Calculated properties

| crystal | case | functional | remark | closest Mo-N separation at the solute atom [angstrom] | closest Mo-Cu separation at the solute atom [angstrom] | closest Mo-Al separation at the solute atom [angstrom] | Bader charge of the Mo solute [e] | local magnetic moment of the Mo solute from Hirshfeld analysis [μB] | site volume of the Mo solute from Voronoi tessellation [Å3] |
|---|---|---|---|---|---|---|---|---|---|
| Mo at the coincidence-site interface formed by Cu(111) and wurtzite-type AlN(000-1) with N termination | most stable site, one solute atom per 0.72 nm², matched at 13:9 surface cells, rotated by 13.9°, AlN strained by -2.2% and -2.2% | DFT (r2SCAN) | an idealized interface, with no sites tried inside the AlN | 2.24 | 2.55 | 2.83 | 1.16 | 1.81 | 13.2 |